Computed values

formula  space group  system  method  remark  result
Zn₆Se₅Te(101̄0) surface  P31m  12.1 Å thick film  HSE06  -  electron affinity 3.4 eV
Pd5Te2  C2/m  (100) surface, 12.4 Å film  HSE06  doubtful: it includes the strain energy of another functional's geometry  surface energy 1.0 J/m²
Sc₅CoGa₄  P4/mmm  -  r²SCAN  -  lattice constant a 3.256 Å; lattice constant c 17.06 Å; density 5.167 g/cm³; mean distance to the nearest neighbour 2.851 Å; shortest distance between two atoms 2.751 Å
ordered TaW₄.₅Mo₀.₅(101̄0) surface  P3̄m1  7.8 Å thick film  GGA-PBEsol  -  surface energy 3.8 J/m²
Ni2AuSn4  R-3m  Mo substituting for Au, 1 in 4  MS1  -  density of states within about 0.4 eV of the Fermi level 0.410 states/eV per atom
V₃Ta₂NbC₆  P4mm  neutral vanadium vacancy (Vac_V) (site 3 of 3), calculated in a cell of 48 atoms  GGA-PBEsol  -  density of states within about 0.4 eV of the Fermi level 0.422 states/eV per atom
Mg₃CdSn₂O₈  Pm  -  r2SCAN+D3(BJ)-ATM  -  static dielectric constant 13
MgSnP  -  (10-11) film, ≈8-Å-thick layer with the outermost Sn substituted by Pb, indices in the ordered crystal's lattice basis  HSE06  -  work function 4.0 eV
Sc₂FeCo₃  -  (10-10) film, ≈8-Å-thick layer with the outermost Sc substituted by Nb, indices in the ordered crystal's lattice basis  AM05  -  density of states within about 0.2 eV of the Fermi level 1.524 states/eV per atom; spin polarisation near the Fermi level -23.31 %; largest spin moment on one atom 1.551 μB
ScTi2NbC4  Imma  -  HSE12s+SOC  -  calculated band gap 0.0 eV
Pd₇Ag₅  Pmm2  neutral silver vacancy (V_Ag) (next to 5 Ag and 7 Pd), calculated in a cell of 36 atoms  r²SCAN  -  mean outward shift of the defect site's first shell of neighbours -0.043 Å; largest shift of a host atom 0.148 Å
Ni₃GeSe₄  I4̄2m  neutral selenium-on-germanium antisite (Se_Ge), calculated in a cell of 32 atoms  mBEEF  -  density of states within about 0.4 eV of the Fermi level 0.755 states/eV per atom